With HSE06 on r2SCAN geometries, we obtain for a Zn atom (bonded to 4 O; 3.74 Å from the defect) at an O vacancy (charge 0; the missing O was bonded to 1 In, 2 Ga and 1 Zn; nearest metals Zn at 1.7 Å, Ga at 1.8 Å, Ga at 1.9 Å, In at 2.5 Å and Zn at 3.7 Å) in reduced-density amorphous InGaZnO4 (ρ = 5.24 g cm⁻³) (remark: such values missed their lab check; a learned potential made the glass) a QCC C_Q for Zn-67 of 23.3 MHz. Calculations on the fcc Rh(111) / 1 atomic plane of hcp Ti(0001) / fcc Rh(111) junction (listed from the bottom up, matched at 16:13:16 surface cells, strained by up to 1%, each crystal's close-packed rows turned from the last one's by 14° then 14°, the two leads twinned) with PBEsol + Landauer transport (remark: the same calculation in r2SCAN missed its lab check on sharp joins of pure metals; an idealized interface) yield a specific resistance of 0.806 fΩ m², a mean reflection coefficient for electrons of 64.1 % and a G/A (Landauer) of 0.7959 ×10¹⁵ S/m². Calculations on the reaction BH2* + H* → BH* + H2(g) (elimination from an adsorbed fragment; the group's H leaves with the other site's H) at the two atoms of one dimer (Si-BH2 and Si-H) on otherwise H-terminated Si(001)-(2×1) (2.36 nm² cell) with transition-state theory on ωB97M-V//r2SCAN+rVV10 (remark: not checked against measurements) yield a base-10 logarithm of the barrier-crossing rate constant in s⁻¹ at 400 °C of -9.8, a base-10 logarithm of the barrier-crossing rate constant in s⁻¹ at 600 °C of -4.5, a base-10 logarithm of the barrier-crossing rate constant in s⁻¹ at 800 °C of -1.2 and a base-10 logarithm of the barrier-crossing rate constant in s⁻¹ at 1000 °C of 1.1. Calculations on tetragonal PbTiO3:Sn (Sn_Ti at a head-to-tail 90° DW, wall plane (101)) (charge 0, defect at (0.5, 0.5, 0.5) of the non-polar parent's cell, one defect per 89 Å² of wall) with r2SCAN+rVV10 (remark: not checked against measurements) yield a defect–domain-wall binding energy (positive = attractive) of 0.151 eV and a defect energy offset between the two domains, magnitude of 0.000 eV. With HSE06 (partly with r2SCAN force constants) + T-matrix and Boltzmann transport, we obtain for Co on Mg's site in MgO in Fm-3m (neutral, 3 unpaired electrons, 1e20 defects/cm³) (remark: the same calculation in r2SCAN missed its lab check; leaves out scattering by the defect's spin or reorientation) a mode-averaged phonon scattering rate at 2 THz due solely to defect-induced mass disorder of 0.22 ns⁻¹, a mode-averaged phonon scattering rate at 3 THz due solely to defect-induced mass disorder of 1.5 ns⁻¹, a mode-averaged phonon scattering rate at 4 THz due solely to defect-induced mass disorder of 8.2 ns⁻¹, a mode-averaged phonon scattering rate at 6 THz due solely to defect-induced mass disorder of 150 ns⁻¹, a mode-averaged phonon scattering rate at 8 THz due solely to defect-induced mass disorder of 40 ns⁻¹ and a mode-averaged phonon scattering rate at 12 THz due solely to defect-induced mass disorder of 18 ns⁻¹. With HSE06-D3(BJ)//r2SCAN+rVV10, we obtain for (1-ethyl-1,4-cyclohexadiene)(ethylbenzene)ruthenium adsorbed on a-Al2O3 with a surface OH coverage of 7.2 per nm² (1.11 nm² cell) (remark: not checked against measurements; one patch of a glass that a learned potential made; the slab has a lower form) an adsorption energy for molecular (undissociated) adsorption, negative if favourable of -1.36 eV. With transition-state theory on r2SCAN+rVV10, we obtain for tricarbonyl(trimethylenemethane)ruthenium adsorbed on a full inhibitor layer of aniline (bound by aniline → C6H6N* + H*; 2.7 per nm²), less one molecule per cell, on bare NiSi(010) surface, indexed in Pnma with b as the shortest axis (1.13 nm² cell, gas at 10 Pa) (remark: not checked against measurements; the slab has a lower form; with estimated vibrations) a log10(equilibrium coverage) of the molecularly adsorbed species at 250 °C, as a fraction of sites and with reactions neglected of -6.1. Calculations on the reaction O-H* + Ru(cymene)(chd) → O-Ru(cymene)(chd·H)* (Ru(cymene)(chd) = (1,3-cyclohexadiene)(p-cymene)ruthenium) on a-HfO2 with a surface OH coverage of 6.7 per nm² (1.19 nm² cell, gas at 10 Pa) with transition-state theory on HSE06-D3(BJ)//r2SCAN+rVV10 (remark: r2SCAN+rVV10 missed its lab check on sticking probabilities; a lower path may exist; one patch of a glass that a learned potential made) yield an Arrhenius activation energy of the reaction from the adsorbed state at 250 °C of 1.23 eV, a log10 k_fwd (k_fwd in s⁻¹, adsorbed reactant) at 250 °C of 0.1, a log10 of the back-reaction rate constant in s⁻¹ at 250 °C of 8.7 and a log10(forward TOF / s⁻¹) at 250 °C, without the back reaction of 0.1. With DFT-r2SCAN, we obtain for Si_db (back-bonded to two Si and one O) in the vicinity of the interface of HfO2/SiO2 on a Si(001) substrate (model no. 2) (0.5 Å into the Si from interface 4, the lower (001) face of Si against SiO2, total charge 0, reaction: Si• + H2 → Si-H + H) (remark: one path at one site in one model; the released atom ends up bonded, not free; the same calculation in HSE06 missed its lab check) an initial-state energy relative to the isolated neutral dangling bond and gas-phase H2 of -0.02 eV, a transition-state energy relative to the isolated neutral dangling bond and gas-phase H2 of 0.85 eV, an energy of the reaction-path end point relative to the neutral dangling bond and H2 at infinite separation of -0.26 eV and a reaction energy ΔEr with non-interacting reactants and non-interacting products of 1.01 eV. Calculations on reacted acetylacetone (enol) (turned into C6H11O2 (with CH3 from the slab, on Si)) on CH3-terminated amorphous SiO2 (4.1 Si-CH3 nm⁻²) (coverage 0.69 per nm²) with r2SCAN on r2SCAN+rVV10 geometries (remark: one small patch, and a learned potential made the glass; other products may be lower) yield a vacuum level with the adsorbate relative to that of the adsorbate-free surface of 0.31 eV. With transition-state theory on rev-vdW-DF2//r2SCAN+rVV10, we obtain for the reaction Hf(NMe2)4 → Hf(NMe2)3* + NMe2* (Hf(NMe2)4 = tetrakis(dimethylamido)hafnium) at a full inhibitor layer of butyl(dimethylamino)dimethylsilane (bound by SiMe2(nBu)(NMe2) → SiC8H20N* + ½ H2; 2.0 per nm²) on bare W(110) surface (1.48 nm² cell, gas at 10 Pa) (remark: not checked against measurements; with estimated vibrations) a log10 k_fwd (k_fwd in s⁻¹, adsorbed reactant) at 250 °C of -18.0. With r2SCAN+rVV10//rev-vdW-DF2, we obtain for Rh(C2H4)2(acac) on Rh(111) (acac: acetylacetonate) (remark: the same calculation in rev-vdW-DF2 missed its lab check on binding energies; the slab's lower magnetic state isn't used) a harmonic ΔG_ads at 200 °C, 10 Pa of -1.58 eV, a harmonic ΔG_ads at 300 °C, 10 Pa of -1.25 eV and a harmonic ΔG_ads at 400 °C, 10 Pa of -0.93 eV.